Computed values

Calculations on YCuGa₆ (P4/mmm) with r2SCAN yield an electrons per atom (filled shells, Ga 4p) of 2.2 and a band centre from the Fermi level (filled shells, Ga 4p) of -4.21 eV.
With r²SCAN+rVV10, we obtain for C₉H₁₄Cl₂OTi (P2₁) an electrons per atom (filled shells, O 2p) of 4.4, a band centre from the valence band top (filled shells, O 2p) of -4.23 eV, an electrons per atom (filled shells, Cl 3p) of 5.5 and a band centre from the valence band top (filled shells, Cl 3p) of -2.00 eV.
Calculations on Ag3PTe4 (Pmn21) with r²SCAN+rVV10 yield an electrons per atom (filled shells, Te 5p) of 4.4 and a band centre from the valence band top (filled shells, Te 5p) of -3.03 eV.
With r²SCAN+rVV10, we obtain for C₉H₁₀ClN₃O₅Ru (P1̄) an electrons per atom (filled shells, Ru 4d) of 6.9, a band centre from the valence band top (filled shells, Ru 4d) of -2.50 eV, an electrons per atom (filled shells, C 2p) of 2.5, a band centre from the valence band top (filled shells, C 2p) of -5.44 eV, an electrons per atom (filled shells, O 2p) of 4.5 and a band centre from the valence band top (filled shells, O 2p) of -5.16 eV.
Calculations on TaNiB (P2₁/m) with r2SCAN yield an electrons per atom (filled shells, Ta 5d) of 3.9, a band centre from the Fermi level (filled shells, Ta 5d) of -3.52 eV, an electrons per atom (filled shells, Ni 3d) of 8.7, a band centre from the Fermi level (filled shells, Ni 3d) of -2.95 eV, an electrons per atom (filled shells, B 2p) of 2.8 and a band centre from the Fermi level (filled shells, B 2p) of -4.08 eV.
With r2SCAN, we obtain for ScPdGa₃ (Pm3̄m) an electrons per atom (filled shells, Ga 4p) of 2.1 and a band centre from the Fermi level (filled shells, Ga 4p) of -3.81 eV.
With r2SCAN, we obtain for Zr2Au4Al3 (Cmce) an electrons per atom (filled shells, Zr 4d) of 3.1, a band centre from the Fermi level (filled shells, Zr 4d) of -2.06 eV, an electrons per atom (filled shells, Au 5d) of 9.5, a band centre from the Fermi level (filled shells, Au 5d) of -5.69 eV, an electrons per atom (filled shells, Al 3p) of 2.5 and a band centre from the Fermi level (filled shells, Al 3p) of -3.88 eV.
With r²SCAN+U, we obtain for CrSn(PO₄)₂ (P2₁/m) an electrons per atom (filled shells, P 3p) of 1.0, a band centre from the valence band top (filled shells, P 3p) of -7.98 eV, an electrons per atom (filled shells, O 2p) of 5.0 and a band centre from the valence band top (filled shells, O 2p) of -5.77 eV.
With r2SCAN, we obtain for Ca2LaCu4Si4 (Immm) an electrons per atom (filled shells, Si 3p) of 3.5 and a band centre from the Fermi level (filled shells, Si 3p) of -2.70 eV.
With r2SCAN, we obtain for Ca3IrN3 (Cmcm) an electrons per atom (filled shells, Ir 5d) of 7.2, a band centre from the Fermi level (filled shells, Ir 5d) of -4.37 eV, an electrons per atom (filled shells, N 2p) of 4.5 and a band centre from the Fermi level (filled shells, N 2p) of -3.89 eV.
With r2SCAN, we obtain for Mn22FeC6 (Fm-3m) an electrons per atom (filled shells, Mn 3d) of 5.7, a band centre from the Fermi level (filled shells, Mn 3d) of -2.87 eV, an electrons per atom (filled shells, Fe 3d) of 6.8, a band centre from the Fermi level (filled shells, Fe 3d) of -2.62 eV, an electrons per atom (filled shells, C 2p) of 3.6 and a band centre from the Fermi level (filled shells, C 2p) of -5.25 eV.
With r2SCAN, we obtain for BaZn₂Sn₂ (I4/mmm) an electrons per atom (filled shells, Ba 5p) of 6.0, a band centre from the Fermi level (filled shells, Ba 5p) of -14.14 eV, an electrons per atom (filled shells, Zn 3d) of 10, a band centre from the Fermi level (filled shells, Zn 3d) of -7.69 eV, an electrons per atom (filled shells, Sn 5s) of 1.7 and a band centre from the Fermi level (filled shells, Sn 5s) of -7.68 eV.
With r2SCAN, we obtain for ordered Nb₂In₀.₅Al₀.₅C (P6̄m2) an electrons per atom (filled shells, Al 3p) of 2.1, a band centre from the Fermi level (filled shells, Al 3p) of -2.95 eV, an electrons per atom (filled shells, C 2p) of 3.1 and a band centre from the Fermi level (filled shells, C 2p) of -4.73 eV.
With r2SCAN, we obtain for MoP₂O₆(P₂O₇) (P2₁2₁2₁) an electrons per atom (filled shells, Mo 4d) of 3.4, a band centre from the valence band top (filled shells, Mo 4d) of -5.63 eV, an electrons per atom (filled shells, P 3p) of 1.1, a band centre from the valence band top (filled shells, P 3p) of -5.59 eV, an electrons per atom (filled shells, O 2p) of 4.9 and a band centre from the valence band top (filled shells, O 2p) of -3.21 eV.
With r²SCAN+rVV10, we obtain for C9H5Cl2NO (P2/c) an electrons per atom (filled shells, N 2p) of 3.4, a band centre from the valence band top (filled shells, N 2p) of -4.20 eV, an electrons per atom (filled shells, Cl 3p) of 5.1 and a band centre from the valence band top (filled shells, Cl 3p) of -3.65 eV.
Calculations on Ag₃AsS₄ (Pmn2₁) with r2SCAN yield an electrons per atom (filled shells, Ag 4d) of 9.8, a band centre from the valence band top (filled shells, Ag 4d) of -3.18 eV, an electrons per atom (filled shells, As 4s) of 1.4, a band centre from the valence band top (filled shells, As 4s) of -13.32 eV, an electrons per atom (filled shells, As 4p) of 2.7 and an electrons per atom (filled shells, S 3p) of 4.7.